DFT results

1. monoclinic Be1 Pb4 S4 Se1 (Cm): GGA-PBEsol average distance from the Be site to its 6 nearest neighbors 2.713 angstrom